DFT results

Crystal, Symmetry, Functional, Remark, Zn3SSeTe–Mg3SSeTe mixing energy (Cm endmembers as reference) [meV/atom]
Mg5ZnS2Se2Te2, P1, r²SCANh, doubtful: it includes the strain energy of another functional's geometry, 15.00
MgZn5S2Se2Te2, P1, AM05, doubtful: it includes the strain energy of another functional's geometry, 18.40